Simulation summary

PBEsol ΔSCF on r2SCAN+rVV10 geometries gives a surface Ir atom (bonded to 9 Ir, and to B of the adsorbate; 0.1 Å above the adsorbate-free surface's top heavy atom) beside reacted BCl3 (split into BCl2 (on Ir) and Cl (on Ir)) on clean Ir(111) surface (adsorbed at an areal density of 0.98/nm²) (remark: its lab check passed, but had no case like this; other products may be lower) a core-level Ir 4f7/2 binding energy (from the Fermi level, calibrated to one measured line) of 60.55 eV and a core-level Ir 4f7/2 binding-energy shift (relative to the substrate's own line) of -0.26 eV.